Calculated properties

clean (110) surface of molybdenum, reacted SiH3 (split into SiH (on Mo) and 2 × H (on Mo)), areal coverage of 0.89 per square nanometer / r2SCAN on r2SCAN+rVV10 geometries (remark: other products may be lower) / work function with the adsorbate 4.69 eV
alpha-Al₂O₃, complex formed by a substitutional lanthanum impurity at the aluminum site and a copper interstitial (La(Al)–Cuᵢ), charge +3, spin 1, about C1 symmetry, nucleus: Al with 6 O at 1.80 to 1.98 Å and 1 Cu at 2.27 Å, 2.27 Å from the atom with the most spin / PBEsol on HSE06 geometries (remark: the isotropic part lacks core polarization) / isotropic ²⁷Al hyperfine coupling a -4.86 MHz / axial ²⁷Al hyperfine coupling b (A∥ = a + 2b) 0.64 MHz
vitreous GeS₂, reaction Ge-S + HCl → Ge-Cl + H-S of one molecule with one Ge-S bond, for one representative 2.21 Å Ge–S bond, attacked Ge coordinated by 4 S, leaving S by 2 Ge, Ge–S–Ge angle 98° / transition-state theory on r2SCAN+rVV10 (remark: not checked against measurements; a learned potential made the glass; may be several orders of magnitude too high; leaves out any barrier to the bond's final parting; no tunnelling or back reaction) / log10 of the rate constant in s⁻¹ (once the molecule is beside the bond, 25 °C) -1.8 / log10 of the rate per bond in s⁻¹ (in equilibrium with the gas at 1 bar, 25 °C) -13.4
H_i near the interfaces of the HfO₂/SiO₂/Si(110) stack, 0.6 Å into the Si from interface 1, the upper (110) face of Si against SiO₂, bonded to 1 Si at charge +1, bonded to 1 Si at charge -1 / TASK (remark: one site in one model; shallow levels aren't counted; its depth differs with its charge) / stable charge with the Fermi level at the VBM of Si 1 e / stable charge with the Fermi level at the CBM of Si -1 e
the reaction BH3* + F* → BH2* + HF* on Rh(111) precovered with 11.9 F per nm², 1.01 nm² cell / harmonic transition-state theory on optB88-vdW//rev-vdW-DF2 (remark: the same calculation in rev-vdW-DF2 missed its lab check on clean surfaces' barriers; only an estimate, as no saddle converged) / log10 of the forward rate constant in s⁻¹ (200 °C, per site at unit coverages) 9.0 / log10 of the forward rate constant in s⁻¹ (300 °C, per site at unit coverages) 9.8 / log10 of the forward rate constant in s⁻¹ (400 °C, per site at unit coverages) 10.3
amorphous In-Ga oxide (In:Ga = 1:5), O atom (bonded to 1 In and 2 Ga; 2.59 Å from the defect) at an O vacancy holding two H (charge 0; as two H on metals; the missing O was bonded to 1 In and 2 Ga; nearest metals Ga at 1.6 Å, Ga at 2.1 Å, In at 2.4 Å, Ga at 3.2 Å and Ga at 3.6 Å) / DFT-r2SCAN (remark: not checked against measurements; a learned potential made the glass; with the core hole its sign may differ) / initial-state O 1s binding-energy shift (relative to its element's mean in the defect-free film) -0.74 eV / initial-state O 1s binding-energy shift (relative to the same atom without the defect) 0.01 eV
gaseous MoCpF2, name: (cyclopentadienyl)difluoromolybdenum / binary-encounter-Bethe (BEB) theory on Hartree-Fock orbitals with an ωB97M-V threshold (remark: not checked against measurements; a ground state's spin is unsure) / total electron-impact ionization cross section at 8 eV 0.0163 Å² / total electron-impact ionization cross section at 10 eV 0.159 Å² / total electron-impact ionization cross section at 12 eV 0.623 Å² / total electron-impact ionization cross section at 15 eV 1.66 Å² / total electron-impact ionization cross section at 20 eV 4.45 Å²
GaInO₄Zn, O knock-on, layered Ga/Zn-ordered phase, b < a < c, coordinated to 1 Ga + 3 In, 182 atoms, T = 0 K, direction about 3° from [001] at 56° to the closest bond, passing 1.7 Å from the O atom 4.5 Å along the path, one run at 15.7 eV recoil / r2SCAN molecular dynamics (remark: may be off, as a trajectory didn't conserve energy well) / potential energy over the perfect crystal's (at 311.51 fs) 8.81 eV / potential energy over the perfect crystal's (at 469 fs) 7.83 eV
amorphous oxide with a metal composition of In:Ga:Zn = 2:1:2, Zn atom (bonded to 4 O at 1.91 to 2.00 Å) (the lower in coupling of 2 such), pristine, quenched model 5 / HSE06 on r2SCAN geometries (remark: such values missed their lab check; a learned potential made the glass) / quadrupole coupling C_Q of ⁶⁷Zn -19.3 MHz
a-InGaO (In:Ga = 2:1), O atom (bonded to 3 In; 2.93 Å from the defect) at an O vacancy (charge 0; the missing O was bonded to 2 In and 1 Ga; nearest metals Ga at 1.6 Å, In at 2.0 Å, In at 2.6 Å, In at 3.1 Å and In at 3.4 Å) / DFT-r2SCAN (remark: not checked against measurements; a learned potential made the glass; with the core hole its sign may differ) / initial-state O 1s binding-energy shift (relative to its element's mean in the defect-free film) -0.21 eV / initial-state O 1s binding-energy shift (relative to the same atom without the defect) 0.08 eV
interstitial N atom beneath the Cu(111) surface, adsorbate density 9.9 N nm⁻² (5/cell), lowest-energy subsurface position of the weakest-bound atom for depths down to 2.15 Å, remaining adsorbates on the surface / RPBE on rescaled rev-vdW-DF2 geometries (remark: the same calculation in rev-vdW-DF2 missed its lab check on pure metals; the layer reconstructs the surface, and other reconstructions may be lower; metastable, as a structure with a displaced host atom lies over 1 eV lower; reference state: metastable, as a structure with two adatoms bonded lies lower) / energy relative to N on the surface -0.81 eV
NTa₂ [No. 162], scandium diffusion via vacancies, substitutional on the Ta site, paired with V_Ta / PBEsol on r2SCAN geometries (remark: not checked against measurements; activation energies built on it missed their lab check) / migration barrier (within the (001) plane) 3.76 eV / upper bound on the migration barrier (in all three dimensions) 4.39 eV / top of the highest hop in which the guest moves (above the lowest guest-vacancy pair) 2.65 eV
amorphous In-Ga-Zn oxide (In:Ga:Zn = 10:1:1), O atom (bonded to 2 In, 1 Ga and 1 Zn; 3.51 Å from the defect) at interstitial H (charge -1; as a hydroxyl; nearest metals Ga at 2.4 Å, In at 2.6 Å, In at 2.7 Å, In at 2.7 Å and In at 3.2 Å) / DFT-r2SCAN (remark: not checked against measurements; a learned potential made the glass; metals trap two of the electrons, and in HSE06 such forms are almost never as stable as charge +1; includes a lasting rearrangement of the glass; without the cell's charged background, about 0.2 eV higher per unit of positive charge; with the core hole its sign may differ) / initial-state O 1s binding-energy shift (relative to its element's mean in the defect-free film) 0.33 eV / initial-state O 1s binding-energy shift (relative to the same atom without the defect) -0.21 eV
α-quartz O₂Si, complex formed by a substitutional zirconium impurity at the silicon site and a missing oxygen atom (Zr(Si)–v(O)), net spin moment: 0 μB for charge +2, 1 μB for charge +1, metastable defect configuration for charge +2 / DFT-HSE06 (remark: one charge is never the lowest (negative U)) / transition level above valence band (+2/+1) 3.28 eV / transition level below conduction band (+2/+1) 4.54 eV
the reactant complex of the gas-phase ligand exchange RhCl3 + SiH2I2 → RhCl2I + SiH2ClI, singlet / ωB97X-D3(BJ) (remark: a ground state's spin is unsure) / entropy at 298 K and 1 bar relative to the separated reactants -182.8 J/(mol K)
first intermediate in the aqueous cleavage of the Si-N bond of Si(OSiH3)(NH2)2-NHSiH3 (a cluster model of silicon oxynitride) by HF with HCl, 3 further explicit waters, etchant at 1 mol/L, its parts already together, associative path; at this point: adduct / B3LYP-D4/C-PCM / Si-N distance (bond to the leaving group) 1.711 Å / Si-F distance (new bond) 1.713 Å / angle between the new bond and the bond to the leaving group 91 degrees